compound; space group; system; functional; remark; result
(130)-oriented MgO2Zn surface; No. 26; -; r2SCAN; -; specific surface energy 1.3 J/m²
GeK3Po3; No. 15; -; r²SCAN+rVV10; -; magnetic moment per atom 0.0 Bohr magnetons per atom
BCoNi; No. 127; -; r2SCAN; -; magnetic moment per atom 0.0 Bohr magnetons per atom
NbNi; No. 166; -; r2SCAN; -; "spin polarization of the current (negative for minority spin) 16 %; minimum plasma frequency over all directions 1.79 eV; largest principal value of the plasma frequency tensor 2.18 eV; resistivity × mean free path (ρλ) 21.0 10⁻¹⁶ Ω m²; product of bulk resistivity and mean free path along the most favourable axis 18.9 10⁻¹⁶ Ω m²; worst-axis ρλ product 26.7 10⁻¹⁶ Ω m²"
YScGa3; Cmcm; -; r2SCAN; -; V/N 21 Å3/atom
Ga3Ir2O12Y3; No. 230; -; r2SCAN; -; "ρ_calc 7.32 g/cm^3; energy above the convex hull of competing phases 74 meV atom⁻¹; cohesive energy (E_coh) 5.86 eV per atom"
Al4Ni3O12Y; No. 204; -; r2SCAN; -; V/N 9 Å3/atom
KAg2Se2; I4/mmm; -; r2SCAN; -; computed E_gap 0.0 eV
Ba2MnO3; C2/c; (10-1) surface; PET-MAD, on structures that it relaxed and DFT didn't; on (10−1), next to Ba and Mn; H2 dissociation final-state energy EFS (adjacent fragments, ML potential energies and geometries) -0.58 eV
CaLa2O6Sn; No. 14; -; r²SCAN+rVV10; -; E_f -3.2 eV per atom
Mg5MnO6; No. 12; -; r²SCAN+U; -; magnetic moment per atom 0.0 Bohr magnetons per atom
BiNZr2; No. 194; -; r2SCAN; -; V/N 18 Å3/atom
Li6S2Te; No. 71; -; an optimally tuned hybrid with spin-orbit coupling; -; computed E_gap 4.2 eV
Cl6Cs2TlU; No. 14; -; r²SCAN+rVV10; -; computed E_gap 1.6 eV
Cu3La4O6P3Y2; No. 63; -; r2SCAN; -; V/N 17 Å3/atom
Hf5LiO30YZr10; No. 1; -; r2SCAN; -; E_f -3.6 eV per atom
CaF6Sr2; No. 139; -; r²SCAN+rVV10; -; E_f -4.3 eV per atom
NaTi5O8; C2/m; -; r2SCAN; -; E_f -3.0 eV per atom
CdO5Sn2; No. 63; -; HSE06; -; E_f -1.5 eV per atom
Cu15O8; No. 166; -; r2SCAN; -; "shear modulus 5 GPa; E 16 GPa"
Fe6Ga6Mn; No. 71; -; r2SCAN; -; "maximum local moment m_max 3.86 Bohr magnetons; net magnetization 1.11 T; magnitude of the spin polarization at the Fermi level 37 %; energetic preference for ferromagnetism over the lowest-lying alternative ordering 54 meV per magnetic atom"
Hg5In2S8; No. 119; -; r²SCAN+rVV10; -; B0 45 GPa
Hg3Ni; No. 65; -; r2SCAN; -; E_f 0.1 eV per atom
As31In31MnSe; No. 160; -; r²SCAN+rVV10; -; E_f -0.4 eV per atom
GePd3Sn2; No. 62; -; r2SCAN; -; V/N 18 Å3/atom
Ni4ScSi; No. 187; -; r2SCAN; -; V/N 13 Å3/atom
Ca2RuSc3Sn2; No. 123; -; r2SCAN; -; B0 58 GPa
AlAuPd8; No. 83; -; r2SCAN; -; V/N 15 Å3/atom
RbKSi2; I41/acd; neutral K vacancy, K-rich; r2SCAN; -; ΔEf 1.4 eV
CaLu5O18Sc5Si; No. 7; -; r²SCAN0; -; V/N 12 Å3/atom
(001)-oriented Co3Ga13K2 surface; No. 51; nonmagnetic calculation; PBEsol; -; specific surface energy 0.4 J/m²
AgAlO4Zn2; No. 121; -; HSE06; -; computed E_gap 1.9 eV